Computed values

[GGA-PBEsol] Mg5Au4Ge (space group P4/mmm), neutral Mg vacancy (site 2 of 3), 40-atom supercell, referenced to the pure elements: formation energy = 1.77 eV
[GGA-PBEsol] antifluorite K2OsBr6, neutral Br vacancy, 36-atom supercell, referenced to the pure elements: formation energy = 1.78 eV
[r²SCAN+D3(BJ)] ikunolite (Bi4S3) (space group R-3m), neutral S vacancy (6-fold site), 28-atom cell, Bi-rich: formation energy = 1.70 eV
[HSE] InGa4AlSb6 (space group Pm), neutral antisite Ga on the Sb sublattice (site 5 of 6), 24-atom supercell, referenced to the pure elements (remark: doubtful: it includes the strain energy of another functional's geometry): formation energy = 1.68 eV
[GGA-PBEsol] ordered Mg0.375Cd0.625S0.75Se0.25 (space group Cm), neutral Li interstitial defect, 32-atom supercell, referenced to the pure elements: formation energy = 0.21 eV
[r²SCAN] Sc4Ag2ZnAl (space group R-3m), neutral Ag vacancy, 32-atom supercell, referenced to the pure elements: formation energy = 1.43 eV
[HSE] ordered W0.5Mo0.5S1.25Te0.75 (space group Pm), neutral antisite W on the Mo sublattice (next to 4 S and 2 Te), 24-atom supercell, referenced to the pure elements (remark: doubtful: it includes the strain energy of another functional's geometry): formation energy = 0.34 eV
[r²SCAN] CaGa2O4 (space group Fd-3m), neutral Ga vacancy, 28-atom supercell, referenced to the pure elements: formation energy = 9.30 eV
[AM05] ordered Sn0.5Si0.125Ge0.375 (space group Pm), neutral Sn vacancy (site 8 of 8), 32-atom supercell, referenced to the pure elements (remark: doubtful: it includes the strain energy of another functional's geometry): formation energy = 0.64 eV
[HSE] Sc2AuAl3 (space group R-3m), neutral antisite Al on the Sc sublattice, 24-atom supercell, referenced to the pure elements (remark: doubtful: it includes the strain energy of another functional's geometry): formation energy = 1.69 eV
[HSE06+D3(BJ)] TiSn2PtS8 (space group P2/m), neutral Pt self-interstitial, 24-atom supercell, referenced to the pure elements (remark: doubtful: it includes the strain energy of another functional's geometry): formation energy = 0.43 eV
[r²SCAN] BaIr (space group P6_3/mmc), neutral Ir vacancy (site 1 of 2), 32-site supercell, μ_Ir at the Ir-rich limit: formation energy = 1.41 eV
[MACE-MPA-0 (machine-learned potential)] CaAlB3O7 (space group Cmme), neutral Al-on-B antisite (site 2 of 2), 48-atom cell, from the pure elements: formation energy = 0.22 eV
[vdW-DF2] La5GaAl2 (space group I4/mcm), neutral La vacancy (6-fold site), 32-atom cell, from the pure elements (remark: doubtful: it includes the strain energy of another functional's geometry): formation energy = 0.68 eV
[DFT-LDA] BaSr2O (space group Fd-3m), neutral Sr vacancy, 32-atom cell, from the pure elements (remark: doubtful: it includes the strain energy of another functional's geometry): formation energy = 1.10 eV
[r²SCAN] Sr2PtAuN (space group P4/mmm), neutral antisite Au on the Sr sublattice, 30-atom supercell, referenced to the pure elements: formation energy = 2.97 eV